Computed values

clean NiAl(110) slab, surface Ni atom (bonded to 6 Al and 4 Ni, and to S of the adsorbate; level with the adsorbate-free surface's top heavy atom) beside intact adsorbed EtSH, θ = 1.08 nm⁻² | RPBE ΔSCF on r2SCAN+rVV10 geometries (remark: its lab check passed, but had no case like this) | core-level Ni 2p3/2 binding energy (from the Fermi level, calibrated to one measured line) 852.81 eV | core-level Ni 2p3/2 binding-energy shift (relative to the substrate's own line) -0.06 eV
NH2/NH-terminated amorphous Si3N4 (4.3 NH2/nm², 4.3 NH/nm²), reaction [C4H10O3Si]H* + Ru(EtCp)2 → [C4H10O3Si]Ru(EtCp)* + EtCpH (Ru(EtCp)2 = bis(ethylcyclopentadienyl)ruthenium) at a full inhibitor layer of butyltrihydroxysilane (bound by Si(nBu)(OH)3 + NH2* → SiC4H11O3* + NH3; 3.4 per nm²), A = 1.16 nm², P = 10 Pa | transition-state theory on r2SCAN+rVV10 (remark: not checked against measurements; its edge-sharing tetrahedra may be unusually reactive; one patch of a glass that a learned potential made; the slab has a lower form; with estimated vibrations) | log10 of the rate constant of desorption of the gaseous product in s⁻¹ (250 °C) 7.7 | log10 of the reaction probability per collision (250 °C) -25.9
the reaction B2* → 2 B* on Ir(111) | r2SCAN+rVV10//rev-vdW-DF2 (remark: not checked against measurements) | reaction energy (each species adsorbed separately) -0.21 eV
gas-phase reaction CH3CH2CH2N(CH3)CH3 → CH3CH2CH2 + N(CH3)2 | ωB97M-V//PBE0-D3(BJ) in PySCF (remark: not checked against measurements) | reaction enthalpy at 298 K 326.0 kJ/mol
RuCl2(CO) on O-precovered Ru(0001) (9.8 O/nm²), surface cell area 1.02 nm² | optB88-vdW//rev-vdW-DF2 (remark: the same calculation in rev-vdW-DF2 missed its lab check on clean surfaces; the layer rearranges into a higher form than its reference, and a lower one may exist) | formation energy (against Ru(s), CH4(g), H2O(g), HCl(g) and H2(g)) 0.80 eV
In,Nb-codoped polar orthorhombic ZrO2 (Pca2₁) with 6.25% In and 6.25% Nb on the cation sites, σ = 0, one Zr28In2Nb2O64 SQS supercell, coherent polarization reversal with polar/spacer layer exchange | DFT-PBEsol (remark: the same calculation in r2SCAN+rVV10 missed its lab check; another path to the same state is lower; real films switch at far lower fields) | intrinsic coercive field from the path's steepest slope (forward) 13.5 MV/cm | intrinsic coercive field from the path's steepest slope (backward) 12.9 MV/cm
Al3CaPd2 (space group P6/mmm, No. 191), r2SCAN-optimized geometry | DFT (r2SCAN) | mean Fermi velocity 6.52 ×10⁵ m/s
a-InGaZnO (In:Ga:Zn = 1:1:4), Ga atom (bonded to 4 O; 3.73 Å from the defect) at an O vacancy holding two H (charge +2; as one H on metal and a hydroxyl; the missing O was bonded to 4 Zn; nearest metals Zn at 2.0 Å, Zn at 2.3 Å, Zn at 2.3 Å, Zn at 2.3 Å and Zn at 3.5 Å) | LAK on r2SCAN geometries (remark: such values missed their lab check; a learned potential made the glass) | quadrupole coupling C_Q of ⁷¹Ga 16.2 MHz
a-InGaZnO (In:Ga:Zn = 2:1:2), O atom (bonded to 3 In and 1 Zn at 2.07 to 2.18 Å), defect-free quenched configuration #4 | LAK on r2SCAN geometries (remark: such values missed their lab check; a learned potential made the glass) | quadrupole coupling C_Q of ¹⁷O 1.47 MHz
e + NbF → Nb+ + F- + e (ion-pair production, gas phase) | PBE0-D3(BJ)//ωB97X-D3(BJ) (remark: not checked against measurements; an atom's spin-orbit lowering may be too small) | thermochemical threshold energy at 0 K 9.35 eV
Pca2₁ HfO2, (111) layer biaxially strained by +1% | HSE06 on r2SCAN+rVV10 geometries (remark: not checked against measurements) | calculated band gap 6.11 eV
HF2⁻-mediated Si–N bond breaking in the Si(NH2)2F-NHSiH3 cluster model of silicon nitride in water, 3 additional explicit water molecules, 1 M etchant, associative pathway, not the lowest path found | DLPNO-CCSD(T)/CBS//B3LYP-D4 plus ωB97M-V/SMD solvation (remark: this method missed its lab check; ωB97M-V's Si-N barriers are far below those from measured etch rates) | Gibbs energy barrier at 25 °C (largest rise from the reactants or any minimum reached first) 74.7 kJ/mol
amorphous InGaZnO4 (cooled at 270 K/ps), Ga atom (bonded to 4 O; 3.06 Å from the defect) at an O vacancy (charge +2; the missing O was bonded to 1 Ga and 2 Zn; nearest metals Ga at 2.0 Å, Ga at 3.0 Å, Zn at 3.0 Å, Zn at 3.0 Å and Ga at 3.1 Å) | DFT (r2SCAN) (remark: such values missed their lab check; a learned potential made the glass; includes a lasting rearrangement of the glass) | quadrupole coupling C_Q of ⁷¹Ga 25.6 MHz | field-gradient asymmetry η 0.68
Cu4NaSb2 (space group R-3m, No. 166), r2SCAN-optimized geometry | hybrid DFT (HSE06) | product ρλ of resistivity and mean free path (constant mean free path, along a) 14.7 ×10⁻¹⁶ Ω m² | product ρλ of resistivity and mean free path (constant mean free path, along c) 1210 ×10⁻¹⁶ Ω m² | product ρλ of resistivity and mean free path (constant mean free path, from the conductivity's mean over directions) 21.9 ×10⁻¹⁶ Ω m²
clean tungsten (110) surface, tetrakis(dimethylamido)hafnium adsorbed on a full inhibitor layer of methanesulfonic acid (bound by MeSO3H → CH3SO3* + ½ H2; 6.1 per nm²), 1.48 nm² supercell | r2SCAN+rVV10 | shortest distance from the molecule's H to an inhibitor's O 2.38 Å | height of the precursor's Hf above the undisturbed layer's top heavy atom 3.8 Å | net Bader charge of the adsorbed molecule 0.03 e
O-site vacancy in amorphous quaternary In–Ga–Zn–O, In:Ga:Zn = 2:1:1, simulation cell of 171 atoms, sample ID 7 | r2SCAN + transition-state theory (remark: a learned potential made the glass; not checked against measurements; corrected for the glass's own relaxation) | log10 of the defect's diffusivity in cm²/s (charge +2, at 100 °C) -18.9 | log10 of the defect's diffusivity in cm²/s (charge +2, at 200 °C) -15.1 | log10 of the defect's diffusivity in cm²/s (charge +2, at 300 °C) -12.6 | log10 of the defect's diffusivity in cm²/s (charge +2, at 400 °C) -10.9
surface reaction Al(C2H5)Br2* → Al(C2H5)Br* + Br* on the Al-terminated γ-TiAl(110) surface | rev-vdW-DF2 (remark: this method puts whole depositions too far uphill) | reaction energy (each species adsorbed separately) 0.09 eV
gas-phase dissociative electron attachment e⁻ + AlMe2(CF3) → AlMe2 + CF3⁻ | B2GP-PLYP-D3(BJ)//ωB97X-D3(BJ) (remark: not checked against measurements) | thermochemical threshold energy at 0 K 1.83 eV
bare RuAl(110), surface Al atom (bonded to 6 Ru and 2 Al, and to F of the adsorbate; 0.1 Å above the adsorbate-free surface's top heavy atom; one of 2 alike) beside reacted XeF2 (split into Xe (on Ru), F (on Al) and F (on Al and Ru)), coverage 1.00 per nm² | RPBE ΔSCF on r2SCAN+rVV10 geometries (remark: its lab check passed, but had no case like this; other products may be lower) | core-level Al 2p3/2 binding-energy shift (relative to the substrate's own line) 0.63 eV
Rh (space group Fm-3m, No. 225), vacancy-mediated jump of one Zr solute atom into an adjacent vacant Rh site, jump vector (0, 0.5, 0.5) in fractional coordinates, jump length 2.69 Å | DFT-PBEsol (remark: not checked against measurements) | energy barrier 0.89 eV
the gas-phase dissociative ionization e⁻ + GeO2 → GeO⁺ + O + 2 e⁻ | CCSD(T)//ωB97X-D3(BJ) (remark: not checked against measurements; a large triples correction) | thermochemical threshold energy at 0 K 14.04 eV
CdTe (space group F-43m), Li on Cd's site at the coherent twin boundary on (111), a rotation twin, charge -1 | PBEsol on r2SCAN geometries (remark: not checked against measurements) | segregation energy (on the site nearest the fault plane, negative if bound, from the side of the polar fault on which the guest's energy is lower) 0.003 eV | segregation energy (on the lowest site near the fault, negative if bound, from the side of the polar fault on which the guest's energy is lower) 0.000 eV
Cu_5 cluster on the clean wurtzite ZnO(10-10) surface, adsorption only, no surface reaction | rev-vdW-DF2 (remark: the same calculation in r2SCAN+rVV10 missed its lab check) | energy of the heaped or upright form less the flat-lying form 0.35 eV
CW2 (space group P-31m, No. 162), Mo solute, Δμ_i ≤ 0 and vacancy E_f ≥ 0 as the only bounds on the rich limits, no limits from other compounds | DFT (r2SCAN) (remark: this method missed its lab check) | equilibrium activation energy of diffusion by W vacancies, from its most stable site (W-rich) 4.14 eV | equilibrium activation energy of diffusion by W vacancies, from its most stable site (C-rich) 4.10 eV
Si(100)-(2×1), with one H on each dimer atom, etch step (*Si)SiF3 + HF(g) → *SiH + SiF4(g) (HF breaking the last Si-Si back bond; once the site has reacted with 2 HF), 1.18 nm² cell | r2SCAN+rVV10 (remark: not checked against measurements) | adsorption energy before reaction (negative if bound) -0.28 eV | reaction energy (from the separated reactants to the separated products) -1.50 eV | reaction energy (from the separated reactants to the adsorbed products, before desorption) -1.78 eV | desorption energy of the gaseous product 0.28 eV
orthorhombic Hf0.5Zr0.5O2(100) on amorphous SiO2, Zr atom (bonded to 7 O at 2.00 to 2.33 Å; 3.0 Å from the defect's centre; 1.1 Å into the orthorhombic Hf0.5Zr0.5O2 from the interface) at interstitial H (charge +1; 1.4 Å into the amorphous SiO2 from the interface) in a stack | HSE06 ΔSCF (remark: atoms' shifts narrowly missed their lab check; one small model of the interface; the alloy is an ordered stand-in) | core-level Zr 3d binding-energy shift (relative to the same atom without the defect) 0.61 eV
gas-phase dissociative electron attachment e⁻ + Zn(OSiMe3) → Zn + OSiMe3⁻ | B2GP-PLYP-D3(BJ)//ωB97X-D3(BJ) (remark: not checked against measurements) | thermochemical threshold energy at 0 K -0.85 eV
Ti(NH)Br3*-to-Ti(HBr)NBr2* step over the N/Ti-terminated TiN(100) facet | RPBE//rev-vdW-DF2 (remark: the top lies below the separated reactants or products) | activation barrier from the adsorbed reactant 2.16 eV
Al3Zr4 (space group P6/mmm, No. 191), Zr interstitial, with one Al atom displaced off-site | DFT (r2SCAN) | relaxation volume (189-site supercell) 31.7 Å³ | distance from the defect atom to the nearest Al atom 2.78 Å
stack of amorphous Al2O3 on SnO(001), interface-1 | HSE06+D3(BJ) (remark: one small model of the interface; this method missed its lab check) | valence band offset (VBM of SnO less that of amorphous Al2O3) 2.99 eV | conduction band offset (CBM of amorphous Al2O3 less that of SnO) 2.20 eV
hydroxylated m-ZrO2(-111) with 4.5 bridging OH/nm², reaction O-H* + MoO2Cl2 → O-MoO2Cl* + HCl at a full inhibitor layer of trimethoxy(propyl)silane (bound by Si(nPr)(OMe)3 + H* → SiC5H13O2* + CH4O; 2.3 per nm²), less one molecule per cell,, A = 1.33 nm², P = 10 Pa | transition-state theory on ωB97M-V//r2SCAN+rVV10 (remark: not checked against measurements; an unconfirmed saddle; with estimated vibrations) | Arrhenius activation energy of the reaction from the adsorbed state (400 °C) 0.79 eV | log10 of the rate constant of the reaction from the adsorbed state in s⁻¹ (400 °C) 7.3 | log10 of the reverse rate constant in s⁻¹ (400 °C) 8.1 | log10 of the reaction probability per collision (400 °C) 0.0
3-atom Pt nucleus on a Cu(111) substrate, lowest-energy structure found, unreacted with the surface | DFT-PBEsol (remark: the same calculation in r2SCAN+rVV10 missed its lab check) | binding energy per atom against isolated adatoms (positive if bound) 0.49 eV | energy to detach one atom as an isolated adatom 0.92 eV | energy per atom relative to the bulk metal 1.00 eV